{"formula": "AlN", "sg": "P63mc", "case": "ordered alloy with Ca on 1 of 8 Al sites, wurtzite structure, neutral Al7CaN8 cell of symmetry Cm, in shear on (10-10) along [-12-10], other stresses relaxed", "xc": "r2SCAN meta-GGA", "remark": "the cell distorts with no load, and only one orientation of that was followed", "elastic strain energy per atom at a shear strain of 1.4% [meV/atom]": 0.6, "elastic strain energy per atom at a shear strain of 3.5% [meV/atom]": 4.0, "elastic strain energy per atom at a shear strain of 7% [meV/atom]": 15.8, "elastic strain energy per atom at a shear strain of 10.5% [meV/atom]": 34.1, "elastic strain energy per atom at a shear strain of 14% [meV/atom]": 57.7, "elastic strain energy per atom at a shear strain of 17.5% [meV/atom]": 84.9}
{"formula": "cubic GaAs", "sg": "F-43m, No. 216", "case": "in shear on (111) along [11-2], other stresses relaxed", "xc": "r2SCAN meta-GGA", "elastic strain energy per atom at a shear strain of 42% [meV/atom]": 290.5, "elastic strain energy per atom at a shear strain of 45.5% [meV/atom]": 323.1}
{"formula": "GaN", "sg": "P63mc", "case": "ordered alloy with Al on 1 of 2 Ga sites, wurtzite structure, neutral GaAlN2 cell of symmetry P3m1, Al fills whole (0001) planes, in shear on (10-10) along [-12-10], other stresses relaxed", "xc": "r2SCAN meta-GGA", "elastic strain energy per atom at a shear strain of 1.4% [meV/atom]": 0.8, "elastic strain energy per atom at a shear strain of 3.5% [meV/atom]": 5.2, "elastic strain energy per atom at a shear strain of 7% [meV/atom]": 20.5, "elastic strain energy per atom at a shear strain of 10.5% [meV/atom]": 45.3, "elastic strain energy per atom at a shear strain of 14% [meV/atom]": 78.5, "elastic strain energy per atom at a shear strain of 17.5% [meV/atom]": 118.7}